First-principles data

With ωB97X-D3(BJ), we obtain for GaH₂(C₂H₅) + H₂ → GaH₃ + C₂H₆ (gas-phase protonolysis) an entropy change of the reaction at 298 K and 1 bar of 2.7 J/(mol K) and a zero-point energy difference (products minus reactants) of 15.7 kJ/mol.

Calculations on the reaction Rh(CH2CHCHCH2)(Cp)* → Rh(CH2CHCCH2)(Cp)* + H* on Rh(211) precovered with 7.9 O per nm² (simulation cell of 1.78 nm² in the surface plane) with harmonic transition-state theory on RPBE//rev-vdW-DF2 (remark: the surface itself rearranges; the layer rearranges into a higher form than its reference, and a lower one may exist; may be too fast, as any rise to the separated fragments isn't counted; the reactant is unbound in this method, so this means little) yield a 200 °C forward rate constant, log10(k/s⁻¹) of 7.9, a 300 °C forward rate constant, log10(k/s⁻¹) of 9.0 and a 400 °C forward rate constant, log10(k/s⁻¹) of 9.7.

Calculations on the aqueous conversion of [VO(C6H6O7)(OH)(H2O)] (distorted octahedral, singlet, ligand bound by 1 alcohol O and 2 carboxyl O, protonated at carboxyl O ×2) to [VO(C6H6O7)(OH)(H2O)] (octahedral, singlet, ligand bound by 1 alcohol O and 2 carboxyl O, protonated at carboxyl O ×2) (ligand, in any protonation state: citrate) with r²SCAN-D4/SMD//B3LYP-D4 with no outer waters (remark: not checked against measurements) yield a Gibbs energy change under standard-state conditions at 25 °C of 12.4 kJ/mol.

With rev-vdW-DF2, we obtain for the reaction Cu(hfac)(cod)* → Cu(hfac)* + cod* on Al-terminated θ-CuAl2(001) precovered with 1.6 hfac per nm² (1.83 nm² cell, cod: 1,5-cyclooctadiene, hfac: hexafluoroacetylacetonate) (remark: this method missed its lab check on clean surfaces' barriers; the surface itself rearranges; the layer rearranges into a higher form than its reference, and a lower one may exist; an adsorbed state may be short-lived; it may split as it lands; the barrier may be far too high, as the path may not begin at the reactant's lowest pose; further bonds break past the saddle) an energy barrier for the surface reaction from the adsorbed initial state of 1.37 eV.

Calculations on the band of the rock of CH3 bonded to C (mixed with the twist of CH2 bonded to C and Zn; wag of CH2 bonded to C and Zn; the 4th highest in wavenumber of 4 such; 2 modes per cell) at the reacting site after the step ZnEt2 → ZnEt* + Et* on Ru(0001) with no preadsorbed species (lateral cell size 1.0 nm²) with PBEsol (remark: not checked against measurements; the product may have lower forms) yield an IR intensity per cell with the field normal to the surface of 1.4 km/mol.

With r²SCAN molecular dynamics, we obtain for one impact of a neutral 25 eV Ar atom on rearranged amorphous Al₂O₃ with F (normal incidence, aimed at a point 0.1 Å from the middle of the widest gap between the top atoms, trajectory passing 0.39 Å from Al 1.4 Å below the top and 1.55 Å from O 0.9 Å below the top, slab at 0 K, depth measured down from the host's highest atom, negative above it) (remark: one trajectory, not a mean; a learned potential made the glass) a change in potential energy ΔU at t = 1.2 fs of -0.03 eV, a change in potential energy ΔU at t = 7.1 fs of -0.02 eV, a change in potential energy ΔU at t = 13 fs of 0.42 eV, a change in potential energy ΔU at t = 19 fs of 3.29 eV, a change in potential energy ΔU at t = 25.2 fs of 13.52 eV and a change in potential energy ΔU at t = 28.2 fs of 13.39 eV.

Calculations on an O atom (bonded to 4 Zn; 3.83 Å from the defect) at an O vacancy holding two H (charge +2; as one H on metal and a hydroxyl; the missing O was bonded to 1 Ga and 3 Zn; nearest metals Ga at 1.8 Å, Zn at 1.9 Å, Zn at 2.5 Å, Ga at 3.2 Å and Zn at 3.2 Å) in amorphous gallium zinc oxide with an atomic Ga:Zn ratio of 1:5 with r2SCAN (remark: not checked against measurements; a learned potential made the glass; without the cell's charged background, about 0.2 eV higher per unit of positive charge; with the core hole its sign may differ) yield an O 1s XPS binding energy shift (initial-state approximation) referenced to the mean of all O sites in the defect-free film of 0.32 eV and an O 1s binding energy shift in the initial-state approximation, relative to the same atom without the defect of 0.07 eV.

Calculations on gaseous CoS2 (name: cobalt disulfide) with binary-encounter-Bethe (BEB) theory on G0W0 levels//ωB97X-D3(BJ) (remark: not checked against measurements; a ground state's spin is unsure) yield a Maxwell-averaged electron ionisation rate coefficient ⟨σv⟩ at Te = 2 eV of 4.5e-16 m³/s, a Maxwell-averaged electron ionisation rate coefficient ⟨σv⟩ at Te = 3 eV of 3.4e-15 m³/s, a Maxwell-averaged electron ionisation rate coefficient ⟨σv⟩ at Te = 5 eV of 2e-14 m³/s and a Maxwell-averaged electron ionisation rate coefficient ⟨σv⟩ at Te = 10 eV of 8.9e-14 m³/s.

Calculations on the etch step (*O)3Si(NH2) + HF(g) + HF(g) → (*O)2SiF(NH2) + *OH + HF(g) (HF breaking the Si-O back bond, with a second HF as the proton's relay) on α-cristobalite SiO₂(101) with a surface NH₂ density of 4.9 nm⁻² (periodic slab with a lateral area of 1.63 nm²) with HSE06-D3(BJ)//r²SCAN+rVV10 with a ωB97M-V cluster correction (remark: r2SCAN+rVV10 missed its lab check on barriers; a higher saddle may lie on the way; the surface is metastable, as it has a lower form) yield a barrier height ΔE‡ above the adsorbed pre-reaction complex of 1.57 eV, a relative TS energy (separated reactants = 0) of 0.24 eV and a reverse barrier from the adsorbed products of 0.38 eV.

Calculations on an extra Sn atom in amorphous silicon oxycarbide with 9% C and no H (charge 0, mean over cells' lowest sites) with r2SCAN (remark: this method missed its lab check; the glass is a bond-switching model) yield a d_min(Sn–X), X = any neighbouring atom of 2.01 Å.

With ωB97M-V/C-PCM//B3LYP-D4, we obtain for hydrolytic cleavage of the molybdenum–oxygen bond of the MoO₃ model compound MoO₂(OH)-OMoO₂OH by H2O in an aqueous medium (without additional explicit water molecules, etchant 1 mol L⁻¹, hydrolysis route) (remark: this method missed its lab check; includes the metal's uptake of water; the metal may hold too few waters; forms with a further bridge, which can be much lower, were left out) a G(reactant complex) − G(separated reactants) at 25 °C of 7.1 kJ/mol, a Gibbs free energy of activation for Mo–O bond cleavage at 25 °C relative to the separated reactants of 24.2 kJ/mol and a G(product complex) − G(separated reactants) at 25 °C of 47.1 kJ/mol.

Calculations on the clean NiAl(110) surface after uptake of 8.7 N atoms/nm² (lateral cell area of 0.92 nm²) with r²SCAN+rVV10 (remark: a rebuilt layer, which a real surface needn't reach) yield a q_N from Bader charge analysis, averaged over added N with 3 Al in the first coordination shell of -2.35 e and an average N–Al distance for added N with 3 bonded Al neighbours of 1.834 Å.

Calculations on a surface Hf atom (bonded to 2 O and 5 F; 1.9 Å below the adsorbate-free surface's top heavy atom) beside intact adsorbed HfCl4 on amorphous HfO₂ bearing 6.7 fluorine atoms per square nanometer (θ = 0.84 nm⁻²) with HSE06 ΔSCF on r²SCAN+rVV10 geometries (remark: its lab check passed, but had no case like this; one small patch, and a learned potential made the glass; the surface is metastable, as it has a lower form; a bond of the surface opens; less sure for a transition metal in a compound) yield a XPS chemical shift of Hf 4f7/2 from the substrate component of 1.70 eV.

With HSE06 + one-dimensional multiphonon theory, we obtain for a P atom occupying an O lattice site (P_{O}) in wurtzite ZnO [P6₃mc, #186] (total magnetization (μB): 1 for q = 0, 0 for q = -1) (remark: other routes probably dominate; such values missed their lab check badly, and real capture can be far faster) a direct non-radiative multiphonon capture cross-section for electrons at 300 K, defect initially in charge state 0 of 4.6e-18 cm², a direct non-radiative multiphonon capture cross-section for electrons at 150 K, defect initially in charge state 0 of 6.8e-18 cm², a direct non-radiative multiphonon capture cross-section for electrons at 450 K, defect initially in charge state 0 of 3.5e-18 cm², a nonradiative electron capture coefficient at 300 K, direct multiphonon emission, for a center initially in charge state 0 of 1.1e-10 cm³/s and an activation energy of the electron capture cross-section near 300 K, charge state 0 of -0.02 eV.

Calculations on interstitial C near the interface of Al2O3 on 4H-SiC(0001) (2.8 Å into the amorphous Al2O3 from interface 1, the Si face, (0001), of 4H-SiC against Al2O3, bonded to 1 Al + 2 O at charge +2, bonded to 2 Al + 1 H + 1 O at charge -2) with HSE06 (remark: one site in one model; its rebonding leaves an atom further out short of a bond; the defect moves or rebonds away from this site) yield a net spin polarization N↑ − N↓ in charge state -1 of 1 μB, a length of the shortest bond formed by the C atom, with H, charge state -1 of 1.107 Å, an intrinsic atomic orbital (IAO) partial charge of C in charge state -1 of -0.64 e and a Hirshfeld spin population of the most spin-polarized atom, Si, charge state -1 of 0.53 μB.

Calculations on the surface reaction Ni(cyclo[CCHCHCHCH])(NO)(ads) → Ni(NO)(ads) + cyclo[CCHCHCHCH](ads) on Ni₂Al₃(101̄1) (Al termination) with optB88-vdW//rev-vdW-DF2 (remark: the same calculation in rev-vdW-DF2 missed its lab check; the surface itself rearranges; a lower path, on which other bonds change too, may exist; DFT didn't follow the whole path) yield an energy barrier for the surface reaction from the adsorbed initial state of 1.43 eV.

Calculations on a Zn atom (bonded to 5 O; to 4 O without the defect; 3.97 Å from the defect) at interstitial H (charge -1; as H on metal; nearest metals Zn at 1.6 Å, Zn at 1.7 Å, Ga at 3.2 Å, Ga at 3.2 Å and Ga at 3.5 Å) in amorphous gallium zinc oxide with an atomic Ga:Zn ratio of 1:1 with r2SCAN (remark: such values missed their lab check; a learned potential made the glass; usually not the lowest form at this charge; includes a lasting rearrangement of the glass) yield a nuclear quadrupole coupling constant C_Q of ⁶⁷Zn of -20.8 MHz and an electric field gradient asymmetry parameter of 0.87.

With PBEsol, we obtain for the band of the antisymmetric C-H stretch of CH2 bonded to two C (one mode per cell) at the reacting site after the step N-H* + Ru(EtCp)(dmpd) → N-Ru(EtCp)* + Hdmpd (dmpd = 2,4-dimethylpentadienyl) on (0001) face of beta-Si₃N₄ carrying 6.0 NH₂ sites and 6.0 NH sites per nm² (lateral cell size 1.5 nm²) (remark: not checked against measurements; the product may have lower forms) an IR intensity per cell with the field normal to the surface of 3.0 km/mol.

With HSE06, we obtain for As substituting for Ga near the interface of Al₂O₃ with the cation-terminated In₀.₅Ga₀.₅As(001) surface (IF 1, upper cation-terminated (001) In₀.₅Ga₀.₅As face against Al₂O₃, depth 0.6 Å in In₀.₅Ga₀.₅As, NN: 2 As, 2 O) (remark: one site in one model; one charge is only metastable; not converged with the cell's size; this method missed its lab check; includes rebonding) a ΔQ = (Σ mi ΔR_i²)^½ between charge states 0 and -2 of 17.1 amu^½ Å.

With r2SCAN, we obtain for an O atom (bonded to 1 In, 1 Ga and 2 Zn; 1.61 Å from the defect) at interstitial H (charge +1; as a hydroxyl; nearest metals Zn at 2.3 Å, Zn at 2.4 Å, Ga at 2.4 Å, Ga at 2.5 Å and In at 3.0 Å) in amorphous In-Ga-Zn oxide (In:Ga:Zn = 2:3:1) (remark: such values missed their lab check; a learned potential made the glass) a nuclear quadrupole coupling constant C_Q of ¹⁷O of 2.41 MHz and an electric field gradient asymmetry parameter of 0.39.

With rev-vdW-DF2//r²SCAN+rVV10, we obtain for the reaction Ga* + 3 F* + 2 CH3SH(g) → Ga vacancy + GaF(SCH3)2(g) + 2 HF(g) at a top Ga atom (originally bonded to 5 F) on GaF3(01-12) at its fivefold site (2.01 nm² cell) (remark: r2SCAN+rVV10 missed its lab check on which materials etch) an overall reaction energy, normalized per atom removed of 3.28 eV.

With r2SCAN, we obtain for an In atom (bonded to 6 O; to 7 O without the defect; 2.16 Å from the defect) at an O vacancy (charge +2; the missing O was bonded to 2 In and 1 Ga; nearest metals Ga at 2.0 Å, In at 2.2 Å, In at 2.6 Å, In at 3.0 Å and Ga at 3.4 Å) in amorphous indium gallium oxide with an atomic In:Ga ratio of 2:1 (remark: such values missed their lab check, which had only other elements; a learned potential made the glass) a ¹¹⁵In nuclear quadrupole coupling constant (C_Q) of -185 MHz and an electric field gradient asymmetry parameter of 0.43.

Calculations on EtSH adsorbed on Cu(100), with half a layer of Cl in fourfold hollows (c(2×2)) (coverage 0.99 per nm², intact) with r²SCAN+rVV10 yield a minimum nonbonded S(ads)···Cl(surf) distance of 3.58 Å.

With ωB97M-V//ωB97X-D3(BJ), we obtain for the reaction SbH₂(NiPr₂)(g) + e⁻ → SbH₂⁺(g) + NiPr₂(g) + 2e⁻ (remark: not checked against measurements) a 0 K thermochemical threshold energy of 10.59 eV.